Computed values

Compound & Space group & Method & Result \\
\hline
MgNiCo5O12 & #1 & r2SCAN+U+rVV10 & m_h at 9° to the (100) plane normal 3.8 m_e; effective mass of holes at 10° to the b-axis 20 m_e \\
Sr2Ti2SbAsOF2 & #107 & DFT (r2SCAN) & second-order elastic constant C11 153 GPa; second-order elastic constant C12 76.2 GPa; second-order elastic constant C13 43.6 GPa; second-order elastic constant C33 89.5 GPa; second-order elastic constant C44 46.8 GPa; second-order elastic constant C66 61.2 GPa \\
LaYZn2In2 & #164 & DFT (r2SCAN) & calculated VBM–CBM gap 0.00 eV \\
Ba2PtAu & #38 & DFT (r2SCAN) & average net Bader charge per Ba atom 1.23 e; average net Bader charge per Pt atom -1.37 e; average net Bader charge per Au atom -1.09 e \\
Cu4OF6 & #137 & r2SCAN+U & total magnetic moment per atom 0.00 Bohr magnetons per atom \\
γ-Hf(H2PO4)(PO4)·2H2O & - & r2SCAN+rVV10 shifted to the HSE06 gap & refractive index in the long-wavelength limit 1.56; electronic part of the relative permittivity (ε_el) 2.43; refractive index at 589 nm 1.57; long-wavelength birefringence 0.022; birefringence value (Δn) at λ = 589 nm 0.023; Abbe number (ν_d) 67 \\
Pd6In2B & #123 & DFT (r2SCAN) & lightness (L*) 82; a* 2; b* (CIELAB color) 7; C*_ab 7 \\
CoTi4Se8 & #12 & DFT (r2SCAN) & maximum ρλ over the transport axes 99.2 ×10⁻¹⁶ Ω m²; charge-current spin polarization P_j -31 % \\